DFT results

[r2SCAN] PrZr3F15 [R3m, No. 160]: static dielectric constant = 12
[r2SCAN+rVV10] Cs3Au3As2 [R-3m]: formation energy = -0.6 eV per atom
[r2SCAN+rVV10] Cs2AgLuI6 [Fm-3m]: volume = 42 Å³ per atom
[HSE06] Ga3PTe3 [C2221]: calculated band gap = 0.7 eV
[PBEsol, quasi-harmonic to first order] YCdTlPb [Pmmm, No. 47]: mean linear thermal expansion at 300 K by PBEsol = 19.3 10⁻⁶/K, mean Grüneisen parameter at 300 K by PBEsol = 2.03, thermal pressure coefficient at 300 K by PBEsol = 3.35 MPa/K, thermal expansion along a at 300 K by PBEsol = 13.3 10⁻⁶/K, thermal expansion along b at 300 K by PBEsol = 25.6 10⁻⁶/K, thermal expansion along c at 300 K by PBEsol = 19.2 10⁻⁶/K
[r2SCAN] CuZrN2 [P6_3/mmc, No. 194]: size of the spin polarisation at Fermi level = 58 %
[HSE06] CsNbN2 [I-42d, No. 122]: calculated least direct gap = 2.70 eV
[r2SCAN+rVV10] Cs2PbBi2Te5 [R-3m]: volume = 39 Å³ per atom
[the Bethe-Salpeter equation (on r2SCAN's bands)] calcite-type ScBO3, gap: G0W0: binding energy of the lowest singlet exciton by the Bethe-Salpeter equation = 1.040 eV, height of the first bright exciton above the lowest singlet = 0.000 meV, separation of the lowest singlet from the first that isn't dark = 0.000 meV, total oscillator strength of the first bright exciton = 0.63 per nm³, best-polarised oscillator strength of the first bright exciton = 1.9 per nm³, height of the lowest singlet exciton above the lowest triplet = 55.9 meV
[r2SCAN+D4] TaO2I [Cmcm, No. 63]: volume = 19 Å³ per atom
[r2SCAN] BaYbIn2Pb2 [P-6m2]: volume = 33 Å³ per atom
[phonons alone in r2SCAN, at 300 K] Li2PdAg2 [I4/mmm, No. 139]: mean free path of electrons at 300 K = 22.4 nm
[r2SCAN, of the electrons alone, at long wavelengths] DySc(BO3)2 [C2]: refractive index = 1.835, birefringence = 0.082
[r2SCAN+rVV10] BaSiH6 [R-3m, No. 166]: calculated least direct gap = 3.60 eV
[r2SCAN+rVV10, averaged at 300 K] SrMg5Sb4 [P-3m1, No. 164]: mean hole mass = 0.33 mₑ
[r2SCAN+rVV10] CsPSe3 [Pbcm, No. 57]: density = 4.08 g/cm³, energy above competing phases = 77 meV/atom, cohesive energy = 3.08 eV/atom
[r2SCAN] NaAgI2 [Pmn2_1, No. 31] (remark: without LO-TO splitting): highest zone-center phonon = 161 cm⁻¹
[r2SCAN] TiTaOs2 [Fm-3m, No. 225]: volume = 15 Å³ per atom
[HSE06] Cd3SbI3 [Pm, No. 6]: calculated least direct gap = 1.59 eV
[DD-RSH-CAM with spin-orbit coupling] MgGa2Te4 [I-4, No. 82]: calculated excess of the least direct gap over the band gap by DD-RSH-CAM = 0.30 eV
[r2SCAN+rVV10] LiB2C2 [P-3m1, No. 164]: formation energy = 0.0 eV per atom
[HSE06 with spin-orbit coupling] AgScTe2 [R-3m]: calculated band gap = 0.7 eV
[r2SCAN+rVV10] Na2MgSnS4 [P2/m, No. 10]: density = 3.30 g/cm³, energy above competing phases = 3 meV/atom, cohesive energy = 3.69 eV/atom
[r2SCAN] SrYNi2P2 [P63/mmc]: resistivity at 300 K of a square wire 8 nm wide in r2SCAN = 23.4 μΩ cm
[r2SCAN] AlB5P6O24 [P-4, No. 81]: electronic permittivity = 2.16
[r2SCAN] OsBeGe [I4mm, No. 107]: magnetic moment = 0.0 μB per atom
[r2SCAN+D4] LaAsTe [Pnma]: quadrupole resonance frequency of ⁷⁵As = 117.0 MHz
[r2SCAN] KAlTe2 [I-42d, No. 122]: formation energy = -0.9 eV per atom
[r2SCAN] ThPd2Ge2 [I4/mmm, No. 139]: density = 10.35 g/cm³, energy above competing phases = -52 meV/atom, cohesive energy = 5.21 eV/atom, states at Fermi level = 0.41 per eV per atom
[HSE06] chalcopyrite ZnSnP2: calculated band gap = 1.7 eV; vs experiment: band gap 1.45 eV (298 K)
[r2SCAN] Lu2TaMoC4 [R-3m, No. 166]: density = 11.54 g/cm³, energy above competing phases = 44 meV/atom, cohesive energy = 7.14 eV/atom, states at Fermi level = 0.35 per eV per atom
[PBEsol with the coupling to phonons] LuIn3 [Pm-3m, No. 221]: Sommerfeld coefficient γ = 6.73 mJ/(mol K²)